Within r2SCAN+U, KBa2UO5 in Immm is found to have a mean Bader basin volume (K) of 23.0 Å³, a mean Bader basin volume (Ba) of 26.0 Å³, a mean Bader basin volume (U) of 15.2 Å³ and a mean Bader basin volume (O) of 17.4 Å³.